First-principles data

1. MoWCo4Ni2 in Cmmm, -1.2% biaxial strain in the (010) plane: r2SCAN longest distance from Mo to its first shell of neighbours 2.521 Å, strain normal to the (010) plane 1.318 %
2. MoO3-II in #11, uniaxial [100] strain of +1.5%: r²SCAN+rVV10 longest distance from Mo to its first shell of neighbours 1.943 Å, mean transverse strain -0.400 %
3. monoclinic intermetallic Nb2Mo5 in #12, (001)-plane biaxial strain: +1.5%: r2SCAN longest distance from Mo to its first shell of neighbours 2.827 Å, strain normal to the (001) plane -1.114 %
4. orthorhombic molybdenum cobalt silicide Mo2Co3Si4 in #44, (001)-plane biaxial strain: +2.4%: r2SCAN longest distance from Mo to its first shell of neighbours 2.408 Å, strain normal to the (001) plane -1.900 %
5. W2Mo in Cmcm: r2SCAN longest distance from Mo to its first shell of neighbours 2.741 Å
6. monoclinic WMoSSe3 in #6, uniaxial [010] strain of -1.6%: r²SCAN+D3(BJ) longest distance from Mo to its first shell of neighbours 2.542 Å, mean transverse strain 0.311 %
7. monoclinic ordered NbMo2.5W2.5 in #13, (001)-plane biaxial strain: +1%: r2SCAN longest distance from Mo to its first shell of neighbours 2.783 Å, strain normal to the (001) plane -0.684 %
8. monoclinic intermetallic W5Mo in #12, (100)-plane biaxial strain: +1.2%: r2SCAN longest distance from Mo to its first shell of neighbours 2.760 Å, strain normal to the (100) plane -0.832 %
9. monoclinic niobium molybdenum selenide Nb2Mo3Se10 in #8, under an applied pressure of 1 GPa: r²SCAN+D3(BJ) longest distance from Mo to its first shell of neighbours 2.551 Å, change in volume -2.184 %
10. orthorhombic intermetallic MoRu2Al6 in #69, (001)-plane biaxial strain: +0.5%: r2SCAN longest distance from Mo to its first shell of neighbours 3.192 Å, strain normal to the (001) plane -0.397 %